Cleavage through a sheet of Ta on Ru sites in the (0001) plane of Ru (P63/mmc) (7.9 Ta per nm² or 1 per 2 primitive cells of the plane, neutral cell, cut between atomic planes 2.13 Å apart) was studied in DFT (r2SCAN), where its unrelaxed E_sep (opening δ = 2.2 Å) equals 5.281 J m-2 and its unrelaxed W_sep at large separation equals 5.800 J m-2.
Cleavage along the (0001) plane of SnS2 (P-3m1) (1T polytype, cleaved between atomic planes 3.03 Å apart, S-terminated on both sides) was studied in r2SCAN+rVV10, where its unrelaxed E_sep (opening δ = 0.15 Å) equals 0.005 J m-2, its unrelaxed E_sep (opening δ = 0.3 Å) equals 0.017 J m-2, its unrelaxed E_sep (opening δ = 0.45 Å) equals 0.033 J m-2, its unrelaxed E_sep (opening δ = 0.6 Å) equals 0.051 J m-2, its unrelaxed E_sep (opening δ = 0.74 Å) equals 0.069 J m-2 and its unrelaxed E_sep (opening δ = 0.8 Å) equals 0.076 J m-2.
Cleavage fracture on a (111) plane decorated with Nb_Rh substitutional defects in Rh (Fm-3m) (4.0 Nb atoms/nm² (1 per 4 primitive surface cells), charge-neutral supercell, cleaved between atomic layers 2.19 Å apart) was studied in DFT (r2SCAN) (remark: r2SCAN probably overstates the clean faces' magnetism), where its unrelaxed E_sep (opening δ = 2.2 Å) equals 4.504 J m-2 and its unrelaxed W_sep at large separation equals 4.876 J m-2.
Within DFT (r2SCAN), cleavage along the (10-11) plane of TiB2 (P6/mmm) (AlB2 prototype, cleavage between planes spaced 1.36 Å, both surfaces ending in B) is found to have an unrelaxed E_sep (opening δ = 0.15 Å) of 0.270 J m-2, an unrelaxed E_sep (opening δ = 0.3 Å) of 0.902 J m-2, an unrelaxed E_sep (opening δ = 0.45 Å) of 1.700 J m-2, an unrelaxed E_sep (opening δ = 0.52 Å) of 2.094 J m-2, an unrelaxed E_sep (opening δ = 0.6 Å) of 2.543 J m-2 and an unrelaxed E_sep (opening δ = 0.8 Å) of 3.607 J m-2.
Within DFT (r2SCAN), cleavage along the (11-20) plane of ZrB2 (P6/mmm) (AlB2 structure, interlayer spacing of 1.58 Å at the cut, mixed Zr/B termination on both faces) is found to have an unrelaxed E_sep (opening δ = 0.15 Å) of 0.239 J m-2, an unrelaxed E_sep (opening δ = 0.3 Å) of 0.820 J m-2, an unrelaxed E_sep (opening δ = 0.45 Å) of 1.581 J m-2, an unrelaxed E_sep (opening δ = 0.6 Å) of 2.415 J m-2, an unrelaxed E_sep (opening δ = 0.8 Å) of 3.519 J m-2 and an unrelaxed E_sep (opening δ = 1.05 Å) of 4.754 J m-2.
Within DFT (r2SCAN), cleavage fracture on a (111) plane decorated with Y_Ir substitutional defects in Ir (Fm-3m) (3.91 Y atoms/nm² (1 per 4 primitive surface cells), charge-neutral supercell, cleaved between atomic layers 2.22 Å apart) is found to have an unrelaxed W_sep at large separation of 4.719 J m-2.
Cleavage fracture on a (100) plane decorated with Cu_Ti substitutional defects in TiN (Fm-3m) (areal density of Cu 2.79 per nm² (1 every 4 planar primitive cells), neutral cell, cut across a 2.12 Å interlayer gap, mixed Ti/N termination on each face) was studied in DFT (r2SCAN), where its unrelaxed E_sep (opening δ = 0.25 Å) equals 0.432 J m-2, its unrelaxed E_sep (opening δ = 0.38 Å) equals 0.803 J m-2, its unrelaxed E_sep (opening δ = 0.45 Å) equals 1.009 J m-2, its unrelaxed E_sep (opening δ = 0.65 Å) equals 1.558 J m-2, its unrelaxed E_sep (opening δ = 0.9 Å) equals 2.118 J m-2 and its unrelaxed E_sep (opening δ = 1.4 Å) equals 2.778 J m-2.
Within DFT (r2SCAN), cleavage along the (110) plane of CuZn (Pm-3m) (cleaved between atomic layers 2.06 Å apart, each surface terminated by both Cu and Zn) is found to have an unrelaxed E_sep (opening δ = 0.15 Å) of 0.094 J m-2, an unrelaxed E_sep (opening δ = 0.3 Å) of 0.310 J m-2, an unrelaxed E_sep (opening δ = 0.45 Å) of 0.582 J m-2, an unrelaxed E_sep (opening δ = 0.5 Å) of 0.679 J m-2, an unrelaxed E_sep (opening δ = 0.6 Å) of 0.872 J m-2 and an unrelaxed E_sep (opening δ = 0.8 Å) of 1.238 J m-2.